First-principles data

Within r2SCAN, ordered Ga0.75Al0.25P0.5Sb0.5 (R3m) (-1.2% uniaxial strain along [11-20]) (remark: without LO-TO splitting) is found to have an ω_max(Γ) of 433 cm^-1.
BaPt2Cd2 (I4/mmm) (at 3 GPa) was studied in PBEsol (remark: without LO-TO splitting), where its ω_max(Γ) equals 163 cm^-1.
RaSrSTe (R3m) (+2% uniaxial strain along [0001]) was studied in PBEsol (remark: without LO-TO splitting), where its ω_max(Γ) equals 176 cm^-1.
Ba2SrGa2 (P-3m1) was studied in HSE06 (remark: without LO-TO splitting), where its ω_max(Γ) equals 124 cm^-1.
MgCdSeS (Pmm2) was studied in r2SCAN (remark: without LO-TO splitting), where its ω_max(Γ) equals 276 cm^-1.
Hf2Ge (I4/mcm) (-3% biaxial strain in the (001) plane, other dimensions held) was studied in HISS (remark: without LO-TO splitting), where its ω_max(Γ) equals 276 cm^-1.
Zr4RuCu (Cmmm) (+1% biaxial strain in the (100) plane, other dimensions held) was studied in HSE06 (remark: without LO-TO splitting), where its ω_max(Γ) equals 229 cm^-1.
Within r2SCAN, K2TeI6 (Fm-3m) (remark: without LO-TO splitting) is found to have an ω_max(Γ) of 161 cm^-1.
CaLaPdZn2 (Imm2) (+2.4% biaxial strain in the (100) plane) was studied in PBEsol (remark: without LO-TO splitting), where its ω_max(Γ) equals 209 cm^-1.
Within PBEsol, Mg3Cd4S5Se2 (R3m) (remark: without LO-TO splitting) is found to have an ω_max(Γ) of 375 cm^-1.
Within PET-OMAD-S (machine-learned potential), Li3YSc2S3Te3 (P31m) (-1.6% biaxial strain in the (10-10) plane) (remark: without LO-TO splitting) is found to have an ω_max(Γ) of 408 cm^-1.
Sr2HfSe4 (Pbam) was studied in PET-OMat-S (machine-learned potential) (remark: without LO-TO splitting), where its ω_max(Γ) equals 202 cm^-1.
Within LDA, ordered Cs0.5K0.5S (Imm2) (remark: without LO-TO splitting) is found to have an ω_max(Γ) of 482 cm^-1.
HfV3P2 (I4mm) was studied in HSE06 (remark: without LO-TO splitting), where its ω_max(Γ) equals 445 cm^-1.
Within PBEsol, Nb2MoO8 (P1) (+1.6% biaxial strain in the (001) plane) (remark: without LO-TO splitting) is found to have an ω_max(Γ) of 943 cm^-1.
ordered In0.25Al0.75P0.5As0.5 (R3m) was studied in r2SCAN (remark: without LO-TO splitting), where its ω_max(Γ) equals 454 cm^-1.